DFT results

With HSE06, we obtain for ScVTa2O8 (P2) ((001) plane strained biaxially by +1.5%) a calculated VBM–CBM gap of 2.9 eV. Calculations on LuAsO4 (P4/nbm) with r²SCAN yield a calculated VBM–CBM gap of 3.9 eV. With PBEsol+DMFT, we obtain for CaMnO3 (Pm-3m) (remark: not the ground state) a largest long-lived d-shell local moment in the paramagnetic state of 2.871 μB and a maximum instantaneous local moment of a d shell of 3.083 μB. With r²SCAN, we obtain for LaMnO3 (Pm-3m) a mass density of 6.777 g/cm^3, a ⟨d_NN⟩ of 2.111 Å, a unit-cell edge length a of 3.899 Å and a ⟨d_NN⟩ (Mn site, 6-fold coordination) of 1.949 Å. When LaMnO3 (Pnma) is measured, the density is 6.84 g/cm³. With HSE06, we obtain for NaBeAs (P63/mmc) ((10-10) plane strained biaxially by -2%) a calculated VBM–CBM gap of 1.8 eV. Calculations on TaFe2B4 (Immm) with WC yield a magnetic moment of 0.3 Bohr magnetons per atom. With r²SCAN, we obtain for Mg2Mn2S3Te (Cm) (spins parallel) a magnetic moment of 1.2 Bohr magnetons per atom. With MACE-MPA-0 (machine-learned potential), we obtain for Ru3Co5 (Pmm2) a wavenumber of the lowest-lying optical phonon at the Brillouin zone centre (negative if imaginary) of 106.7 cm-1. Calculations on MnFe2Ga (P4/mmm) with LDA yield a ΔE_f of -0.1 eV per atom. Calculations on In2BiSe (P4/mmm) with r²SCAN yield a calculated VBM–CBM gap of 0.0 eV. Calculations on Ga2AlN3 (C222) with PBEsol yield a bulk modulus B of 193 GPa. Calculations on RbIn2TiCl6 (R3) ((0001) plane strained biaxially by -1.5%) with PBEsol yield a DOS within ~0.2 eV of E_F of 0.655 states/eV per atom, a spin polarization near E_F of 100 %, a largest local magnetic moment (spin contribution) of 0.874 μB, a strain energy of 0.933 meV/atom and a mean biaxial stress (tension positive) of -0.336 GPa. Calculations on Mn5C3 (I4/mcm) with PBEsol yield an elastic stiffness coefficient c33 of 541.5 GPa, an elastic stiffness coefficient c44 of 103.6 GPa, an isotropic Poisson ratio (VRH) of 0.316, an aggregate compressional wave velocity V_P of 8.539 km s⁻¹, an isotropic aggregate V_S of 4.427 km s⁻¹ and a Debye characteristic temperature from elastic data of 738.0 K. With r²SCAN, we obtain for La4SnAsTe2 (P2/m) a Debye characteristic temperature from elastic data of 234.6 K. With rMS-RPBEl, we obtain for Sb2O2Se (Immm) (at 0.5 GPa) a DOS within ~0.2 eV of E_F of 0.073 states/eV per atom. Calculations on antiperovskite Sr3SnO (shear strain of +4.5% between the [110] and [001] directions) with HSE06 yield a calculated VBM–CBM gap of 0.2 eV.